the aqueous cleavage of the Ge-O bond of Ge(OH)F2-OGe(OH)3 (a cluster model of GeO2) by water, 3 further explicit waters, in pure water, associative path | ωB97M-V/C-PCM//B3LYP-D4 (remark: this method missed its lab check; the change with temperature is unreliable) | log10 of the Eyring rate per bond in s⁻¹ (80 °C, in pure water) 9.2 | log10 of the Eyring rate per bond in s⁻¹ (160 °C, in pure water) 8.3
p(2×2) asymmetric-dimer structure of clean Si0.5Ge0.5(100), reaction Si2H6 → SiH2(SiH3)* + H*, 1.22 nm² cell, gas at 10 Pa | transition-state theory on rev-vdW-DF2//r2SCAN+rVV10 (remark: this method missed its lab check on sticking probabilities; a lower path may exist; one random arrangement of the alloy; the product can fall back, so it assumes a further step that takes 1 s) | log10 of the net rate per site in s⁻¹, ignoring competing reactions (150 °C) 2.7 | log10 of the net rate per site in s⁻¹, ignoring competing reactions (250 °C) 1.8 | log10 of the net rate per site in s⁻¹, ignoring competing reactions (350 °C) -0.2 | log10 of the net rate per site in s⁻¹, ignoring competing reactions (450 °C) -1.9
Ti2CN [I41/amd, no. 141], diffusion of Ti-site Si via Ti vacancies, an ordered alloy | RPBE on r2SCAN geometries (remark: not checked against measurements) | solute-vacancy binding energy (positive if they attract) 0.33 eV
bcc W Σ3[1-10](11 11 -4)/(1 1 16) ATGB | LAK + Landauer transport (remark: the same calculation in r2SCAN missed its lab check) | specific resistance 2.04 fΩ m² | mean electron reflection probability (incident from the (11 11 -4) grain) 58.7 % | mean electron reflection probability (incident from the (1 1 16) grain) 61.9 % | Landauer conductance per area 0.2962 ×10¹⁵ S/m²